* Ta2CrB2 (P4/mbm), (100) surface, no spin: r2SCAN+rVV10 work function 4.20 eV
* Ag₂Ba₂HfSe₅ (C2/m): r2SCAN+rVV10 shear modulus 25 GPa, Young's modulus 66 GPa
* BiZr₅ (P6̄2m): r²SCAN (remark: the magnetic order is undecided) largest atomic moment 0.07 μB, magnetisation 0.01 T, size of the spin polarisation at Fermi level 1 %, lead of parallel spins over the best other order 0.0 meV per magnetic atom
* AuO₄P (C2/c): r²SCAN theoretical band gap 2.24 eV